Simulation summary

We ran rVV10 on monoclinic C4H10N4S2 (P21/c, #14) and found that its electron effective mass m* is 1.10 m_0.

We ran SevenNet-l3i5 (machine-learned potential) on RhPdP (P4/nmm) and found that its bulk modulus B is 188 GPa.

When monoclinic H2TeNF5 (P21, #4) is calculated with DD-r2SCANH, the theoretical smallest valence-to-conduction band gap at the same k-point is 7.151 eV.

We ran mBEEF on hexagonal Sc3CoIn (P63/mmc, #194) and found that its mean density of states in a window of roughly ±0.2 eV centred on E_F is 0.894 states/eV per atom.

When tetragonal MnZn4Cd2 (I4/mmm, #139) is calculated with DFT (PBEsol) (remark: not the ground state), the mean density of states in a window of roughly ±0.2 eV centred on E_F is 0.317 states/eV per atom, the spin polarisation of the electronic states near the Fermi level is 34.09 %, the Hill-averaged shear modulus G_H is 52.79 GPa, the Hill Young's modulus E_H is 134.8 GPa, the elastic tensor component C11 is 184.0 GPa and the elastic tensor component C12 is 37.81 GPa.

We ran r2SCAN+D3(BJ) on S (Pnnm) (+1.6% biaxial strain in the (010) plane) and found that its E(ε) − E(0) is 0.510 meV per atom and its average of the two in-plane principal stresses (tension taken as positive) is 0.333 GPa.

When monoclinic RuIrAg3Al5 (Cm, #8) is calculated with HSE06 hybrid DFT, the V/N is 16.8 Å³/atom.

When triclinic C4N5Se3 (P-1, #2) ((001)-plane biaxial strain: +1%) is calculated with r2SCAN+rVV10, the V/N is 14.6 Å³/atom.